{"compound": "Ge(100)-(2×1) surface made up of H–Ge–Ge–SH dimers with all SH groups on one side of the row", "system": "band of the symmetric N-C stretch of CH3 bonded to N (3 modes per cell) at the reacting site after the step S-H* + Hf(NMe2)4 → S-Hf(NMe2)3* + HNMe2, 1.3 nm² cell", "method": "r2SCAN+rVV10", "remark": "the product may have lower forms", "ω_harm (intensity-weighted mean) [cm⁻¹]": 964, "harmonic vibrational frequency upon H-to-D isotopic substitution [cm⁻¹]": 835}
{"compound": "β-Si3N4(0001) functionalized with NH2 at 6.0/nm² and NH at 6.0/nm²", "system": "gain peak (mostly the bend of NH bonded to two Si) in the infrared difference spectrum (after less before, reacting groups only, field normal to the surface, 20 cm-1 line width) of the step N-H* + HfI4 → N-HfI3* + HI, 1.5 nm² cell", "method": "r2SCAN+rVV10", "remark": "such values missed their lab check in r2SCAN+rVV10; the product may have lower forms", "harmonic vibrational wavenumber ν̃ [cm⁻¹]": 1166}
{"compound": "monoclinic zirconia", "system": "N–Mg defect pair (N_O–Mg_Zr), charge +2, at a 3-fold site of O, C1 symmetry, local vibrational mode: the 2nd highest of 2, an asymmetric O-N-O stretch", "method": "HSE06 at r2SCAN's lattice", "remark": "its lab check passed, but had no case like this", "ω_harm [cm⁻¹]": 1023}
{"compound": "amorphous SiO2 surface carrying 4.1 × 10¹⁴ OH/cm²", "system": "band of the Si-O stretch of OH bonded to Si (mixed with the motion of the slab's own bonds; the lower in wavenumber of 2 such; 4 modes per cell) at the reacting site before the step O-H* + SiMe3(OEt) → O-SiMe2(OEt)* + CH4, 1.5 nm² cell", "method": "r2SCAN+rVV10", "remark": "such values missed their lab check in r2SCAN+rVV10; one small patch, and a learned potential made the glass", "ω_harm (intensity-weighted mean) [cm⁻¹]": 964, "harmonic vibrational frequency upon H-to-D isotopic substitution [cm⁻¹]": 918}
{"compound": "amorphous InGaZnO4 surface carrying 6.9 × 10¹⁴ OH/cm²", "system": "band of the Mo-O stretch of O bonded to Mo (the higher in wavenumber of 2 such; one mode per cell) at the reacting site after the step O-H* + O-MoO2Cl* → (O)2MoO2* + HCl (earlier: MoO2Cl2 binds at O-H and loses Cl as HCl), 1.2 nm² cell", "method": "DFT-PBEsol", "remark": "such values missed their lab check in r2SCAN+rVV10; one small patch, and a learned potential made the glass; the product may have lower forms", "harmonic vibrational wavenumber ν̃ [cm⁻¹]": 992}
{"compound": "4H-silicon carbide", "system": "C–Al defect pair (C_i–Al_Si), 4H polytype, charge +3, Cs symmetry, local vibrational mode: the 2nd highest of 7 found about its light atoms, mostly of atoms other than the defect's C and Al", "method": "PBEsol at r2SCAN's lattice", "remark": "further local modes may be missing", "ω_harm [cm⁻¹]": 1059}
{"compound": "hydroxylated monoclinic HfO2(001), with 7.6 bridging OH per nm²", "system": "band of the bend of OH bonded to two Hf (the 2nd highest in wavenumber of 5 such; 4 modes per cell) at the reacting site before the step O-H* + HfCl4 → O-HfCl3* + HCl, 1.1 nm² cell", "method": "rev-vdW-DF2", "remark": "such values missed their lab check in r2SCAN+rVV10", "ω_harm (intensity-weighted mean) [cm⁻¹]": 692}
{"compound": "bare Ru(0001)", "system": "band of the in-plane vibration of H bonded to three Ru (the lower in wavenumber of 2 such; one mode per cell) at the reacting site after the step BH3 → BH2* + H*, 1.0 nm² cell", "method": "r2SCAN+rVV10", "remark": "such values missed their lab check in r2SCAN+rVV10; the product may have lower forms", "harmonic vibrational wavenumber ν̃ [cm⁻¹]": 703, "harmonic vibrational frequency upon H-to-D isotopic substitution [cm⁻¹]": 497}
{"compound": "zinc oxide", "system": "Si–N defect pair (Si_Zn–N_O), charge +1, Cs symmetry, local vibrational mode: the highest of 10, shared by the defect's N and Si", "method": "DFT-r2SCAN", "remark": "its lab check passed, but had no case like this", "ω_harm [cm⁻¹]": 925, "harmonic vibrational frequency with silicon-30 substituted for the defect's silicon-28 atom [cm⁻¹]": 915, "ν̃_harm (¹⁴N → ¹⁵N at the defect's N) [cm⁻¹]": 904}
{"compound": "aluminum nitride", "system": "H–Ca defect pair (H_i–Ca_Al), charge +1, C1 symmetry, local vibrational mode: the highest of 3, mainly a stretch of N-H", "method": "RPBE at r2SCAN's lattice", "ω_harm [cm⁻¹]": 3237}
{"compound": "cubic BAs", "space_group": "F-43m", "system": "C on As's site next to interstitial H, charge -1, C3v symmetry, local vibrational mode: the 2nd highest of 7 found about its light atoms, a bend or wag of H across its bond to B, 2-fold degenerate", "method": "DFT-r2SCAN", "remark": "further local modes may be missing", "ω_harm [cm⁻¹]": 904, "vibrational wavenumber in the harmonic approximation using a cell with 64 sites and a single k point [cm⁻¹]": 915}
{"compound": "alpha-alumina", "space_group": "R-3c", "system": "La–C defect pair (La_Al–C_Al), charge +1, C1 symmetry, local vibrational mode: the 2nd highest of 3", "method": "DFT-r2SCAN", "remark": "its lab check passed, but had no case like this", "ω_harm [cm⁻¹]": 1400, "ω_harm (¹²C → ¹³C at the defect's C) [cm⁻¹]": 1359}